First-principles data

Task: estimate the r2SCAN + spin-orbit coupling result for La₈O₈Te₃Se (space group P4/mmm).
Answer: valence spin splitting 0.00 meV, valence spin splitting coefficient α 0.00 eV Å, conduction spin splitting 0.00 meV and conduction spin splitting coefficient α 0.00 eV Å